Simulation summary

We ran r²SCAN+rVV10 with HSE06 band edges on the WSe2 monolayer/Os(0001) interface (remark: this method failed a lab check: a barrier's change between two contacts, against spectra) and found that its ΦBn is 0.863 eV and its ΦBp is 0.886 eV.